Simulation summary

When Rh7Pt4Ga (P-1) is calculated with r²SCAN, the states at the Fermi level per eV per atom of its element (Rh 4d) is 1.49, the states at the Fermi level per eV per atom of its element (Pt 5d) is 0.89, the states at the Fermi level per eV per atom of its element (Ga 4s) is 0.047 and the states at the Fermi level per eV per atom of its element (Ga 4p) is 0.12.